SCAN predicts that Hf3TiNi4Sn4 (P-43m) (remark: doubtful: it includes the strain energy of another functional's geometry) has a HfNiSn–TiNiSn mixing energy (F-43m endmembers as reference) of 7.154 meV per atom.